Computed values

Calculations on the As_Si defect in β-silicon carbide (+1 charge state, 1 × 10²⁰ defects per cm³, excluding phonon scattering by free carriers) with PBEsol (partly with r2SCAN force constants) + T-matrix and Boltzmann transport (remark: the same calculation in r2SCAN missed its lab check on dopants that give free carriers; the defect's scattering is probably a little low; may not be converged in the phonon mesh) yield a lattice thermal conductivity at room temperature with defect scattering from force-constant changes only of 466 W m-1 K-1.